Calculated properties

* dinickel boride in No. 140, at 8 GPa: r²SCAN (remark: without LO-TO splitting) top zone-centre optical mode 524 1/cm
* ZnSbInS4 in No. 74: r²SCAN (remark: without LO-TO splitting) top zone-centre optical mode 339 1/cm